DFT results

At the optB88-vdW//r2SCAN+rVV10 level, bis(2,4-dimethylpentadienyl)ruthenium adsorbed on pristine Co(0001) (1.47 nm² surface unit cell) (remark: not checked against measurements; a lower, reacted state exists) shows a molecular adsorption energy (negative if bound) of -1.06 eV. According to transition-state theory on rev-vdW-DF2//r2SCAN+rVV10, the reaction O-H* + Mn(iPr-amd)2 → O-Mn(iPr-amd)* + HiPr-amd (Mn(iPr-amd)2 = bis(N,N'-diisopropylacetamidinato)manganese) on methylated amorphous SiO2 with 2.8 Si-CH3/nm² and 1.4 OH/nm² (model of SiOCH) (1.45 nm² supercell, gas pressure 10 Pa) (remark: this method missed its lab check on sticking probabilities; an upper limit; no saddle was found; one patch of a glass that a learned potential made; the slab may have a lower form) has a log10 of the net rate per site in s⁻¹ at 150 °C, ignoring competing reactions of 4.1, a log10 of the net rate per site in s⁻¹ at 250 °C, ignoring competing reactions of 4.1, a log10 of the net rate per site in s⁻¹ at 350 °C, ignoring competing reactions of 4.0 and a log10 of the net rate per site in s⁻¹ at 450 °C, ignoring competing reactions of 4.0. According to transition-state theory on optB88-vdW//r2SCAN+rVV10, the reaction C4H7O2* → C4H7O* + O* at a full inhibitor layer of butanoic acid (bound by nPrCOOH → C4H7O2* + ½ H2; 6.3 per nm²) on bare Ru(0001) (1.57 nm² cell) (remark: r2SCAN+rVV10 missed its lab check on layers' densities and losses; faster ways of decomposing weren't searched; the product can fall back, so it assumes a further step that takes 1 s; the products may lie far above their lowest places; with estimated vibrations) has a log10 of the net rate per site in s⁻¹ at 150 °C, ignoring competing reactions of -11.4, a log10 of the net rate per site in s⁻¹ at 250 °C, ignoring competing reactions of -9.2, a log10 of the net rate per site in s⁻¹ at 350 °C, ignoring competing reactions of -7.8 and a log10 of the net rate per site in s⁻¹ at 450 °C, ignoring competing reactions of -6.7. At the optB88-vdW//r2SCAN+rVV10 level, the reaction HfCpCl3 → Hf(C5H5)Cl2* + Cl* (HfCpCl3 = trichloro(cyclopentadienyl)hafnium) on bare cubic TaN(100), distorted (1.54 nm² cell) (remark: not checked against measurements; a structure isn't fully relaxed; its electronic state is in doubt; the ideal slab's distortion is peculiar to this cell) shows a reaction energy to the adsorbed products relative to the separated reactants (annealed surface) of -3.07 eV. According to transition-state theory on ωB97M-V//r2SCAN+rVV10, tricarbonyl(trimethylenemethane)ruthenium adsorbed on a full inhibitor layer of octylphosphonic acid (bound by OctPO3H2 + NH2* → PC8H18O3* + NH3; 4.3 per nm²), less one molecule per cell, on amorphous Si3N4 with 4.3 NH2 and 4.3 NH per nm² (1.16 nm² cell, gas at 10 Pa) (remark: not checked against measurements; energies may be too low, as the slab itself rearranged; one patch of a glass that a learned potential made; the reference layer relaxed to a lower form; the slab has a lower form; with estimated vibrations) has a log₁₀ of the equilibrium fractional surface coverage of the undissociated molecule at 250 °C, reactions excluded of -6.9. According to transition-state theory on r2SCAN+rVV10, the reaction Ru(EtCp)(NC4H4) → Ru(EtCp)* + NC4H4* (Ru(EtCp)(NC4H4) = (ethylcyclopentadienyl)(pyrrolyl)ruthenium) at a full inhibitor layer of acetic acid (bound by AcOH → C2H3O2* + ½ H2; 5.6 per nm²) on bare TiN(100) (1.78 nm² cell, gas at 10 Pa) (remark: not checked against measurements; a surface atom is drawn up, over an unknown barrier; from a constrained structure, not a true saddle; its electronic state is in doubt; the final products' energy is unknown; the inhibitors move aside, over an unknown barrier; with estimated vibrations) has a log10 of the net rate per site in s⁻¹ at 150 °C, ignoring competing reactions of -65.3, a log10 of the net rate per site in s⁻¹ at 250 °C, ignoring competing reactions of -53.1 and a log10 of the net rate per site in s⁻¹ at 350 °C, ignoring competing reactions of -44.7. According to r2SCAN+rVV10, the reaction Ru(EtCp)2 → C14H17Ru* + H* (by C-H scission; Ru(EtCp)2 = bis(ethylcyclopentadienyl)ruthenium) at a full inhibitor layer of 1,2,4-triazole (bound by triazole → C2H2N3* + ½ H2; 5.4 per nm²) on pristine Cu(111) (1.48 nm² surface unit cell) (remark: the inhibitors move aside, over an unknown barrier) has a net Bader charge of the reacting C atom at the TS of -0.17 e and a net Bader charge of the reacting H atom at the TS of -0.15 e. According to transition-state theory on optB88-vdW//r2SCAN+rVV10, tricarbonyl(trimethylenemethane)ruthenium adsorbed on pristine Ta(110) (1.23 nm² surface unit cell) (remark: not checked against measurements; the adsorbed molecule has a nearly broken bond) has an Arrhenius parameter E_a of molecular desorption at 250 °C of 6.87 eV, a common logarithm of k_des in s⁻¹ for the molecularly adsorbed species leaving intact at 150 °C of -61.6, a common logarithm of k_des in s⁻¹ for the molecularly adsorbed species leaving intact at 250 °C of -45.9, a common logarithm of k_des in s⁻¹ for the molecularly adsorbed species leaving intact at 350 °C of -35.3 and a common logarithm of k_des in s⁻¹ for the molecularly adsorbed species leaving intact at 450 °C of -27.7.